Computed values

Task: estimate the r2SCAN result for rhombohedral PdMgLa₂O₆ (space group R3̄, #148).
Answer: mean Bader basin volume (La) 17.7 Å³, mean Bader basin volume (Mg) 4.3 Å³, mean Bader basin volume (Pd) 10.3 Å³ and mean Bader basin volume (O) 12.1 Å³

Q: What does r2SCAN give for rhombohedral Al₃LiRb₂H₁₂ (space group R3̄m, #166)?
A: The mean Bader basin volume (Rb) is 27.0 Å³, the mean Bader basin volume (Li) is 3.6 Å³, the mean Bader basin volume (Al) is 4.6 Å³ and the mean Bader basin volume (H) is 11.3 Å³.

Q: What does r2SCAN+rVV10 give for monoclinic ScCl₅ (space group P2/m, #10)?
A: The mean Bader basin volume (Sc) is 9.6 Å³ and the mean Bader basin volume (Cl) is 29.3 Å³.

Q: What does r2SCAN+U give for triclinic V₄O₅F₇ (space group P1, #1)?
A: The mean Bader basin volume (V) is 6.8 Å³, the mean Bader basin volume (O) is 14.6 Å³ and the mean Bader basin volume (F) is 13.7 Å³.

Task: estimate the r2SCAN result for trigonal Al₄Ca₃Si₆ (space group P3̄m1, #164).
Answer: mean Bader basin volume (Ca) 14.3 Å³, mean Bader basin volume (Al) 8.0 Å³ and mean Bader basin volume (Si) 33.1 Å³

Task: estimate the r2SCAN result for tetragonal Al₂RhMn (space group P4/mmm, #123).
Answer: mean Bader basin volume (Mn) 16.3 Å³, mean Bader basin volume (Rh) 22.1 Å³ and mean Bader basin volume (Al) 7.6 Å³

Q: What does r2SCAN+rVV10 give for monoclinic BaSiSe₃ (space group P2₁/c, #14)?
A: The mean Bader basin volume (Ba) is 29.0 Å³, the mean Bader basin volume (Si) is 8.4 Å³ and the mean Bader basin volume (Se) is 40.6 Å³.

Q: What does r2SCAN give for Zr6IrZn5 (space group Cmmm)?
A: The mean Bader basin volume (Zr) is 15.9 Å³, the mean Bader basin volume (Ir) is 27.2 Å³ and the mean Bader basin volume (Zn) is 19.3 Å³.

Task: estimate the r2SCAN result for hexagonal NiSc₆Sb₂ (space group P6̄2m, #189).
Answer: mean Bader basin volume (Sc) 14.1 Å³, mean Bader basin volume (Ni) 34.3 Å³ and mean Bader basin volume (Sb) 39.4 Å³

Task: estimate the r2SCAN+rVV10 result for orthorhombic Pd₅Ba₂Sb₄ (space group Fmmm, #69).
Answer: mean Bader basin volume (Ba) 28.1 Å³, mean Bader basin volume (Pd) 22.3 Å³ and mean Bader basin volume (Sb) 25.3 Å³

Task: estimate the r2SCAN+U result for monoclinic EuGe₂VO₇ (space group C2, #5).
Answer: mean Bader basin volume (Eu) 16.0 Å³, mean Bader basin volume (Ge) 7.7 Å³, mean Bader basin volume (V) 7.9 Å³ and mean Bader basin volume (O) 14.2 Å³

Task: estimate the r2SCAN result for tetragonal SnO₂ (space group I4/m, #87).
Answer: mean Bader basin volume (Sn) 10.3 Å³ and mean Bader basin volume (O) 15.1 Å³